DFT results

Crystal & Symmetry & Case & Functional & Remark & Result \\
\hline
Ag2BeSiSe4 & I-4, #82 & beryllium-site vacancy (V_Be), in the growth that favours it most & r2SCAN with HSE06 band edges & further charges may be stable & energy of formation for net charge +2 with the electron chemical potential at the VBM 1.91 eV; energy of formation for net charge -2 with the electron chemical potential at the VBM 2.46 eV \\
beta-AgVO3 & Cm, #8 & vanadium interstitial & DFT-HSE06 & - & (+5/+3) transition level above the valence band 0.34 eV; (+5/+3) transition level below the conduction band 2.51 eV; (+3/+2) triple donor level above the valence band 0.89 eV; (+3/+2) triple donor level below the conduction band 1.96 eV; (+2/+1) double donor level above the valence band 1.00 eV; (+2/+1) double donor level below the conduction band 1.85 eV \\